Calculated properties

tetragonal SrHfO$_3$, (100) facet, 8.6 Å film by DFT-PBE => E$_{vac}$ − E$_{CBM}$ 1.8 eV
orthorhombic Ga$_3$AsP$_2$ (Cmc2$_1$), (100) facet, 17.5 Å film by DFT (LDA) => E$_{vac}$ − E$_{CBM}$ 4.1 eV
CaC2 (I4/mmm), (001) surface, 9.5 Å film by DFT-PBEsol => E$_{vac}$ − E$_{CBM}$ 4.5 eV
alpha-PbO2-type GeO$_2$ (Pbcn), (001) facet, 7.3 Å film by DFT-PBEsol => E$_{vac}$ − E$_{CBM}$ 5.4 eV
trigonal ordered Sn$_{0.25}$Si$_{0.75}$ (P3m1), (11$\bar{2}$0) facet, 8.1 Å film, hydrogen-capped by DFT-r2SCAN => E$_{vac}$ − E$_{CBM}$ 3.2 eV
monoclinic ZrPtS$_2$Se$_2$ (Pm), two-dimensional crystal, 4 layers by r²SCAN+D3(BJ) (remark: doubtful) => E$_{vac}$ − E$_{CBM}$ 5.0 eV
tetragonal ordered Ba$_{0.5}$Sr$_{0.5}$O (P4/mmm), (110) facet, 10.7 Å film by PW91 => E$_{vac}$ − E$_{CBM}$ 1.2 eV
ZrSnSSe3 (Cm), sheet, 2 layers by PBE+D3(BJ) (remark: doubtful) => E$_{vac}$ − E$_{CBM}$ 5.3 eV
2H epsilon-GaSe, two-dimensional crystal, 1 layer by PBE+D3(BJ) => E$_{vac}$ − E$_{CBM}$ 3.8 eV [experimental value: GaSe (phase not stated): electron affinity = 3.35 eV]
monoclinic InGa$_2$Sb$_3$ (Cm), (010) facet, 6.7 Å film by DFT-PBEsol => E$_{vac}$ − E$_{CBM}$ 4.5 eV
orthorhombic BaF$_2$, (001) facet, 4.0 Å film by HSE03 => E$_{vac}$ − E$_{CBM}$ 1.2 eV
ordered SnSe$_{0.5}$S$_{1.5}$, $\mathrm{V_{S}}^{0}$ in a sheet, 36-atom cell by DFT-PBE (remark: doubtful) => E$_{vac}$ − E$_{CBM}$ 5.3 eV